DFT results

Formula  Space group  Case  Theory  Remark  Result
K6ZnS4  P63mc  P on S's site  the study of a defect (r²SCAN+rVV10, against HSE06's band edges)  -  ΔE_f of the defect at midgap under optimal growth conditions for its formation 1.37 eV
La24BiIn7O48  Cm  -  HSEsol  -  theoretical band-gap energy (incl. SOC) 3.38 eV; theoretical density 6.62 g/cm³; energy above the lowest-energy combination of other phases 32 meV per atom
Gd4Mo4O11  Pbam  -  r²SCAN+U  -  heat of formation -2.78 eV per atom
Nb2Ga5  P4/mbm  -  r2SCAN  -  theoretical density 7.45 g/cm³; energy above the lowest-energy combination of other phases 51 meV per atom; atomisation energy per atom 4.18 eV per atom; electronic DOS g(E_F) 0.36 per eV per atom
Ni2VAl  Fm-3m  -  PBEsol  -  theoretical density 6.89 g/cm³; energy above the lowest-energy combination of other phases 57 meV per atom; electronic DOS g(E_F) 0.90 per eV per atom
Sr2NbO4  Cmce  (111) surface  r2SCAN  -  E_vac − E_F 1.87 eV
KCu11(PO4)4  Cm  -  r²SCANh  -  theoretical band gap 1.51 eV
Li2C2O4  P21/c  (10-2) surface  r2SCAN  -  surface energy per unit area 0.30 J m⁻²
Mg4HgSe5  R3m  -  r²SCAN with spin-orbit coupling  -  r2SCAN spin splitting at the valence band maximum 0.000 meV; linear-in-k spin-splitting parameter of the valence band edge from r²SCAN 0.00 eV Å; Rashba character of the spin texture around the valence band maximum in r²SCAN 0.00 %; spin splitting at the bottom of the conduction band with the r2SCAN meta-GGA 0.000 meV; linear spin-splitting coefficient at the conduction band minimum (r2SCAN) 0.07 eV Å
Ca2CuGe2  C2/m  -  r2SCAN  -  theoretical density 4.53 g/cm³; energy above the lowest-energy combination of other phases 6 meV per atom; atomisation energy per atom 3.77 eV per atom; electronic DOS g(E_F) 0.31 per eV per atom
ZrP2S7  Fddd  (100) surface  r²SCAN+rVV10  -  surface energy per unit area 0.27 J m⁻²
hexagonal yttrium disilicide  -  isolated Pt impurity  r2SCAN  -  Pt solution enthalpy -3.42 eV; Pt solution enthalpy at saturation -0.75 eV; volume change per Pt solute atom -0.4 Å³
kurgantaite (SrCaB5O9Cl·H2O)  -  -  HSE06  -  theoretical E_g (direct) 7.27 eV; theoretical density 3.00 g/cm³; energy above the lowest-energy combination of other phases 5 meV per atom
Ca3Pt2P3  Cmcm  (021) surface  r2SCAN  -  surface energy per unit area 0.91 J m⁻²
tetradymite-type Bi2TeSe2  -  -  r²SCAN+D4  -  shear modulus 18 GPa; elastic modulus (E) 45 GPa
Sm3TmO6  R-3  -  HSE06  4f levels left out  theoretical E_g (direct) 5.61 eV; theoretical band-gap energy (incl. SOC) 5.57 eV
Zr3Cu3O  Fd-3m  B_i center  r2SCAN  -  volume occupied by a single inserted B atom 9.6 Å³; change in the cell's net magnetic moment due to a single boron interstitial 0.00 Bohr magnetons
YPd5P  P4/mmm  -  r2SCAN  -  shear modulus 47 GPa; elastic modulus (E) 127 GPa
Pd4Au3In  I4/mmm  -  r2SCAN  -  heat of formation -0.31 eV per atom
CaF2-type cobalt disilicide  -  Li_i center  r2SCAN  -  binding energy of a single interstitial Li atom 0.14 eV; insertion voltage V_ins (one Li atom added) 0.14 V; volume occupied by a single inserted Li atom 5.1 Å³; change in the cell's net magnetic moment due to a single lithium interstitial 0.00 Bohr magnetons
YGG (yttrium gallium garnet)  -  -  HSE06  -  net magnetization 0.00 μB/atom
Na3Fe5O9  C2/c  -  r²SCAN+U+rVV10, with faces that a learned potential relaxed and DFT didn't  -  E_form of a 5 nm particle from MLFF-relaxed slabs not re-relaxed in DFT -1.642 eV per atom
TiSi2O6  C2  -  DD-r²SCANH  -  minimum direct energy gap less the fundamental gap with the dielectric-dependent hybrid DD-r²SCANH 0.05 eV
NaBaCa  P4/nmm  -  r²SCAN+rVV10  -  shear modulus 7 GPa; elastic modulus (E) 18 GPa
tetradymite-type Bi2Te2Se  R-3m  interstitial Ni  r²SCAN+rVV10, against HSE06's band edges  -  donor transition level below the conduction band minimum 0.28 eV; trap depth of the deepest defect level, relative to the nearest band edge 0.28 eV
AgTa3O8  Ibam  -  DD-r²SCANH with spin-orbit coupling  -  theoretical band gap 4.08 eV
Pd4AuB  C2/c  (100) surface  the study of adsorption in the RPA (on RPBE's orbitals and structures)  -  ΔE_RPA(top − best non-top site) for CO 0.01 eV
Nd5Ge3C  C2/m  -  r2SCAN  -  heat of formation -0.78 eV per atom
lithium nickel vanadate (LiNiVO4)  Imma  -  HSE06  -  maximum atomic magnetic moment μ_max 1.70 Bohr magnetons; J_s 0.00 T; E(lowest non-FM order) − E(FM) -2 meV per magnetic atom
TaNb2Au  Cmmm  -  r2SCAN  -  shear modulus 58 GPa; elastic modulus (E) 158 GPa
rock-salt TiN  Fm-3m  (100) surface  PET-MAD, on structures that it relaxed and DFT didn't  on (100), O next to Ti, H to N  E_ads(dissociated H2O, adjacent fragments, MLIP//MLIP) -0.23 eV
ε-tricopper antimonide  -  (001) surface  r2SCAN  -  E_vac − E_F 4.56 eV